First-principles data

When NiPd6Au2 in Fmmm is calculated with r²SCAN, the energy of formation is 0.0 eV/atom.
We ran r²SCAN on YZr4Co5 in P4/mmm and found that its energy of formation is -0.3 eV/atom.
When FrY5Te8 in C2/m is calculated with r²SCAN+rVV10, the energy of formation is -1.7 eV/atom.
We ran r²SCAN on Ca2NiCuSn4 in Amm2 and found that its energy of formation is -0.4 eV/atom.
When Co4Zn5 in I4/mmm is calculated with r²SCAN, the energy of formation is 0.0 eV/atom.
When Ce2Co4GeP3 in P-4m2 is calculated with r²SCAN, the energy of formation is -0.9 eV/atom.
When LaCo2Ga5 in Immm is calculated with r²SCAN, the energy of formation is -0.4 eV/atom.
We ran r²SCAN on Ca2Au2ZnIn3 in Cm and found that its energy of formation is -0.6 eV/atom.
We ran r²SCAN on Zn8Ga in I4/mmm and found that its energy of formation is 0.0 eV/atom.
We ran r²SCAN+rVV10 on C20H16Cd2N10O16 in P-1 and found that its energy of formation is -0.4 eV/atom.
We ran r²SCAN+rVV10 on Na3La5Cl18 in P-6 and found that its energy of formation is -2.7 eV/atom.
When SrZr2F11 in Ibam is calculated with r²SCAN, the energy of formation is -3.7 eV/atom.
When Y2Pd3Al in P6_3/mmc is calculated with r²SCAN, the energy of formation is -0.9 eV/atom.
When V2Pd6Au in C2/m is calculated with r²SCAN, the energy of formation is -0.2 eV/atom.
We ran r²SCAN on Zn5Al in C2/m and found that its energy of formation is 0.0 eV/atom.
When Ni3Cr2O8 in C222_1 is calculated with r²SCAN+U, the energy of formation is -1.5 eV/atom.